Computed values

Formula	System	Method	Remark	Number of back bonds broken in the simulation cell
surface-aminated monoclinic HfO₂(001) with 3.8 × 10¹⁴ bridging NH₂/cm² and 3.8 × 10¹⁴ bridging OH/cm², after adsorption of 5.7 × 10¹⁴ HF/cm²	1.05 nm² surface cell	r2SCAN+rVV10	a rebuilt layer, which a real surface needn't reach; the starting surface has a lower form	8
hydroxylated α-Al₂O₃(0001) with 15.3 × 10¹⁴ bridging OH cm⁻², after replacing 10.2 × 10¹⁴ OH cm⁻² by Cl	1.37 nm² surface cell	r2SCAN+rVV10	a rebuilt layer, which a real surface needn't reach	13